When trigonal Eu2H3I (P-3m1) is calculated with r2SCAN, the conduction-band effective mass parallel to the ab plane is 0.73 mₑ and the effective mass of electrons along the crystallographic c axis is 0.48 mₑ.

When tetragonal HgCd2F6 (P42/mnm) is calculated with r2SCAN, the conduction-band effective mass parallel to the ab plane is 0.46 mₑ and the effective mass of electrons along the crystallographic c axis is 0.42 mₑ.

We ran r²SCAN+rVV10 on orthorhombic SrLaCuTeS2 (Cmcm) and found that its electron effective mass along a is 0.44 mₑ, its effective mass of electrons along the crystallographic c axis is 1.0 mₑ and its conduction-band effective mass along b is 2.0 mₑ.

We ran r2SCAN on monoclinic Tl3AgCr4O14 (C2/c) and found that its electron m* at 2° relative to the a axis is 4.6 mₑ, its conduction-band effective mass along b is 17 mₑ and its electron effective mass at 2° from c* is 32 mₑ.

We ran r²SCAN+U on TaMoO4 (Cmmm) and found that its conduction-band effective mass along b is 0.47 mₑ, its effective mass of electrons along the crystallographic c axis is 0.63 mₑ and its electron effective mass along a is 6.6 mₑ.

We ran r2SCAN on La2MoO6 (I-42m) and found that its conduction-band effective mass parallel to the ab plane is 3.7 mₑ and its effective mass of electrons along the crystallographic c axis is 11 mₑ.

When tetragonal Fr4O5At (I4) is calculated with r²SCAN+rVV10, the conduction-band effective mass parallel to the ab plane is 4.6 mₑ and the effective mass of electrons along the crystallographic c axis is 28 mₑ.

We ran r2SCAN on Ba3CaTc2O9 (P-3m1) and found that its conduction-band effective mass parallel to the ab plane is 2.4 mₑ and its effective mass of electrons along the crystallographic c axis is 1.2 mₑ.